First-principles data

Calculations on the 180° DW on (21-30) in wurtzite-type CuBr (an IDB* with a kink every 2½ cells, whose step moves those kinks, at -3% biaxial strain across the polar axis) with PBEsol (remark: not checked against measurements) yield a change in polarization across the domain wall of 68.8 μC/cm².